Calculated properties

crystal & case & method & remark & result \\
\hline
C dangling bond (backed by three C, a C on a Si site of the top layer) with added O near the interface of SiO2 on the polar faces of 4H-SiC (model 4) & 1.1 Å into the 4H-SiC from its (0001) silicon-face interface with SiO$_2$ (interface 1) & HISS & one site in one model; a lower structure may be missing; the passivant also bonds to other atoms; the defect moves or rebonds away from this site; the same calculation in HSE06 missed its lab check & thermodynamic transition level ε(+1/0) relative to the 4H-SiC valence band maximum 1.40 eV \\
V_O decorated with 2 H near the interface between Al$_2$O$_3$ and the (0001) face of 4H-SiC & 0.8 Å deep in amorphous Al$_2$O$_3$ measured from interface 1, Al$_2$O$_3$ on the (0001) Si face of 4H-SiC & TASK & one site in one model; the same calculation in HSE06 missed its lab check & thermodynamic transition level ε(+2/0) relative to the 4H-SiC valence band maximum 1.50 eV \\